Simulation summary

Compound	Case	Functional	Remark	¹⁷O quadrupolar coupling constant C_Q [MHz]
amorphous InGaZnO₄ (a-InGaZnO₄)	O atom (bonded to 2 In and 2 Zn; 3.11 Å from the defect) at an O vacancy holding one H (charge -1; as H on metal; the missing O was bonded to 1 In and 2 Zn; nearest metals Zn at 1.9 Å, In at 2.2 Å, Zn at 2.4 Å, Ga at 3.0 Å and Zn at 3.5 Å)	HSE06 on r2SCAN geometries	such values missed their lab check; a learned potential made the glass; metals trap two of the electrons, and in HSE06 such forms are almost never as stable as charge +1	3.58